First-principles data

formula & system & functional & remark & activation barrier for a jump into an adjacent vacant Ni site [eV] \\
\hline
aluminum in place of an nickel atom in amorphous Zr$_{61}$Ni$_{39}$ & averaged over sites & r2SCAN & not checked against measurements; a learned potential made the glass; only 2 sites gave a value; sites were chosen for an easy hop of the host's atom & 0.16 \\